rhombohedral Ca4V3O7 (space group R-3m, rhombohedral) was studied in r2SCAN+U, where its gain of a spin spiral over the lowest collinear order equals 9.3 meV per magnetic atom, its period of the spin spiral equals 10 Å, its angle from collinear of the spiral's nearest spins that turn equals 61 ° and its twist of the spin spiral equals 367 ° per nm.
Sc2MoO6 (space group P2/c) was studied in DFT (r2SCAN), where its net magnetic moment equals 0.00 μB per atom.
orthorhombic PrZn3WN5 (space group Pna21, orthorhombic) was studied in DFT (r2SCAN), where its volume equals 13.7 Å³ per atom.
Within hybrid DFT (HSE06), orthorhombic BiPaCl8 (space group Pnma, orthorhombic) is found to have a theoretical band gap of 3.62 eV.